{"compound": "galena (PbS)", "space_group": "Fm-3m", "system": "(110) surface plane, 6.3 Å thick layer", "method": "SevenNet-l3i5 (machine-learned potential)", "surface energy [J/m²]": 0.53}
{"compound": "WSSe", "space_group": "P-3m1", "system": "nanosheet, 4-layer", "method": "DFT (LDA)", "cleavage energy [J/m²]": 0.21}